First-principles data

* orthorhombic Cs₂LaF₅ (Cmcm): PBE0 steam hydrolysis energy ΔE for HF evolution 0.95 eV per HF
* monoclinic LaZrF₇ (P2₁): PBE0 steam hydrolysis energy ΔE for HF evolution 0.40 eV per HF